DFT results

formula & space group & functional & enthalpy of formation [eV/atom] \\
\hline
Ti-In-Al compound Ti2InAl3 & Cmmm & PET-OMat-S (machine-learned potential) & -0.31 \\
CdAt3 & C2 & LDA & -0.48 \\
calcium ruthenium iridium arsenide CaRuIrAs2 & I-4m2 & rev-vdW-DF2 & -0.58 \\
Ba2Zn2SiSn & P-6m2 & vdW-DF & -0.52 \\
WTi3 & Cmmm & PET-MAD-S 1.6 (machine-learned potential) & 0.04 \\
Ta3V3CN2 & P3m1 & PET-OMAD-S (machine-learned potential) & -0.85 \\
Y-Cu-Al compound YCu3Al2 & Cmmm & PET-MAD-S 1.6 (machine-learned potential) & -0.45 \\
Lu3BiO4Br4 & I4mm & r2SCAN+D3(BJ) & -2.78 \\